Calculated properties

We ran rev-vdW-DF2 on the reaction AlH2* → AlH* + H* on Al-terminated Ni2Al3(10-11) and found that its Al-H distance in the transition state (breaking bond) is 3.00 Å, its magnitude of the transition state's imaginary frequency (rigid slab) is 263 cm-1 and its zero-point correction to the forward barrier is -0.07 eV.